Computed values

Within ωB97M-V//PBE0-D3(BJ), the gas-phase reaction AsH2(tBu) + HF → AsH2F + isobutane is found to have a ΔrH(298 K) of -19.9 kJ/mol, a ΔG_rxn at 298 K and 1 bar of -26 kJ/mol, a ΔG_rxn at 500 K and 1 bar of -30 kJ/mol and a ΔG_rxn at 700 K and 1 bar of -32 kJ/mol.
Within ωB97M(2)//PBE0-D3(BJ), the gas-phase reaction Al(iPr-amd)I2 → Al(CH3)I2 + CH3CH(CH3)NCNCH(CH3)CH3 (iPr-amd: N,N'-diisopropylacetamidinate) (remark: not checked against measurements) is found to have a heat of reaction, ΔH, at 298 K of 288.1 kJ/mol.
TiCl4 + SiF2 → Ti(SiClF2)Cl3 (insertion, gas phase) was studied in CCSD(T)//ωB97X-D3(BJ) (remark: the same calculation in ωB97M-V missed its lab check on transition metals' reaction enthalpies), where its reaction enthalpy ΔH_r (298 K) equals -63.4 kJ/mol.
Within r2SCAN-D4//PBE0-D3(BJ), the gas-phase reaction cyclo[CHCHCHCHCHCHCHCH] → cyclo[CCHCHCCHCHCHCH] + H2 (remark: not checked against measurements) is found to have a heat of reaction, ΔH, at 298 K of 268.9 kJ/mol.
the gas-phase reaction WCl5 + Si(NH2)3 → WCl4 + SiCl(NH2)3 (second reactant: a molecular model of a K centre, which is a threefold Si with an unpaired electron; surface modeled: silicon nitride) was studied in PW6B95-D3(BJ)//ωB97X-D3(BJ) (remark: not checked against measurements; the pair has a much lower bound form, so the molecule may stay on the site instead; strong spin-orbit coupling is left out), where its reaction enthalpy ΔH_r (298 K) equals -234.2 kJ/mol.
Within ωB97M(2)//PBE0-D3(BJ), the gas-phase reaction SiCl3N(C(CH3)(NCH3))(CH3) → SiCl3N(C(CH3)(N))(CH3) + CH3 (remark: not checked against measurements) is found to have a heat of reaction, ΔH, at 298 K of 359.5 kJ/mol.
Within ωB97M(2)//PBE0-D3(BJ), the gas-phase reaction Al(CH3CH(CH3)O)(C2H5)2 → Al(CH3CH(CH3)O)(C2H5)(CH2) + CH3 (remark: not checked against measurements) is found to have a heat of reaction, ΔH, at 298 K of 349.3 kJ/mol.
Within r2SCAN+rVV10//PBE0-D3(BJ), the gas-phase reaction Al(CH3)F2 → AlF2 + CH3 (remark: not checked against measurements) is found to have a heat of reaction, ΔH, at 298 K of 329.4 kJ/mol.
SnCl2 + Zn(C2H5)2 → Sn(C2H5)Cl + Zn(C2H5)Cl (gas-phase ligand exchange) was studied in ωB97M-V//ωB97X-D3(BJ) (remark: not checked against measurements), where its reaction enthalpy ΔH_r (298 K) equals -9.4 kJ/mol, its ΔG_rxn (100 °C, 1 bar) equals -11.0 kJ/mol, its ΔG_rxn (200 °C, 1 bar) equals -11.5 kJ/mol, its ΔG_rxn (300 °C, 1 bar) equals -12.0 kJ/mol and its ΔG_rxn (400 °C, 1 bar) equals -12.6 kJ/mol.
Within CCSD(T)//ωB97X-D3(BJ), the gas-phase silylation NbCl5 + SiH2Cl2 → Nb(SiHCl2)Cl4 + HCl (remark: not checked against measurements) is found to have a reaction enthalpy ΔH_r (298 K) of 88.3 kJ/mol.
Within rev-vdW-DF2//PBE0-D3(BJ), the gas-phase reaction Co(acac)2 → Co(CH3C(O)CHCO)(acac) + CH3 (acac: acetylacetonate) (remark: not checked against measurements; a ground state's spin is unsure) is found to have a heat of reaction, ΔH, at 298 K of 271.0 kJ/mol.
Within ωB97M(2)//PBE0-D3(BJ), the gas-phase reaction In(OiPr)3 + HF → InF(OiPr)2 + iPrOH (remark: not checked against measurements) is found to have a ΔrH(298 K) of -20.9 kJ/mol.
the gas-phase reaction CH2CHOH → CH2CHO + H was studied in PBE0-D3(BJ) (remark: not checked against measurements), where its heat of reaction, ΔH, at 298 K equals 341.3 kJ/mol and its entropy of reaction at 298 K and 1 bar equals 118 J/(mol K).
the gas-phase reaction SiCl(CH3)3 + Si(NH2)(OSiH3)3 → Si(CH3)3(NHSi(OSiH3)3) + HCl (second reactant: a molecular model of an amino group on oxide; surface modeled: silicon oxynitride) was studied in r2SCAN-D4//ωB97X-D3(BJ) (remark: not checked against measurements), where its reaction enthalpy ΔH_r (298 K) equals 37.8 kJ/mol.
the gas-phase reaction PH2(NiPr2) → PH + HNiPr2 was studied in ωB97M(2)//PBE0-D3(BJ) (remark: not checked against measurements), where its ΔrH(298 K) equals 200.3 kJ/mol.
the protonolysis reaction TaF5 + (CH3)3CNH2 → Ta((CH3)3CNH)F4 + HF in the gas phase was studied in r2SCAN-D4//ωB97X-D3(BJ) (remark: the same calculation in ωB97M-V missed its lab check on transition metals' reaction enthalpies), where its reaction enthalpy ΔH_r (298 K) equals 59.5 kJ/mol.